{"compound": "ferroelectric orthorhombic hafnium oxide", "system": "defect pair of substitutional aluminum on the hafnium site and substitutional aluminum on the hafnium site, charge -1, spin 1/2, about C1 symmetry, nucleus: Hf with 7 O at 2.03 to 2.30 Å, 2.2 Å from the atom with the most spin", "method": "PBEsol on HSE06 geometries", "remark": "this charge is never the stable one; the electron may be partly the host's own", "net spin within the atom's Voronoi cell [electrons]": -0.005}
{"compound": "4H-silicon carbide", "system": "substitutional selenium on the carbon site, 4H polytype, charge +1, spin 1/2, on the hexagonal site of C, about Cs symmetry, nucleus: Si with 4 C at 1.88 to 1.90 Å, 2.68 Å from the atom with the most spin", "method": "HSE06", "net spin within the atom's Voronoi cell [electrons]": 0.057, "Np↑ − Np↓ in the atom's PAW sphere [electrons]": 0.003, "Nd↑ − Nd↓ in the atom's PAW sphere [electrons]": 0.013}